Calculated properties

formula & system & theory & remark & result \\
\hline
methylated amorphous SiO$_2$ with 2.8 Si-CH$_3$/nm² and 1.4 OH/nm² (model of SiOCH) & reaction O-[C4H12NSi]* + MoO2Cl2 → O-MoOCl2(O[C4H12NSi])* at a full inhibitor layer of bis(dimethylamino)dimethylsilane (bound by SiMe2(NMe2)2 + H* → SiC4H12N* + C2H7N; 0.7 per nm²), supercell area 1.45 nm², p$_{gas}$ = 10 Pa & transition-state theory on r2SCAN+rVV10 & not checked against measurements; from a constrained structure, not a true saddle; one patch of a glass that a learned potential made; the slab may have a lower form; with estimated vibrations & log10 of the prefactor of the reaction from the adsorbed state in s⁻¹ (400 °C) 12.5; log10 of the rate constant of the reaction from the adsorbed state in s⁻¹ (400 °C) 0.6 \\
clean Ru(0001) surface & reaction Hf(NMe2)4 → Hf(NMe2)3* + NMe2* (Hf(NMe2)4 = tetrakis(dimethylamido)hafnium) at a full inhibitor layer of 1,3-dimethylimidazol-2-ylidene (bound by IMe → C5H7N2* + ½ H2; 3.8 per nm²), supercell area 1.57 nm², p$_{gas}$ = 10 Pa & transition-state theory on r2SCAN+rVV10 & not checked against measurements; from a constrained structure, not a true saddle; with estimated vibrations & log10 of the prefactor of the reaction from the adsorbed state in s⁻¹ (250 °C) 8.6; log10 of the rate constant of the reaction from the adsorbed state in s⁻¹ (250 °C) -59.8 \\